VASP (PBEsol) gives H in Cu doped with 100 ppm Ti at T = 260 °C a migration barrier of 0.410 eV, an E_b of the trap of 0.100 eV and a log₁₀ of the apparent diffusion constant in m²·s⁻¹ of -10.16.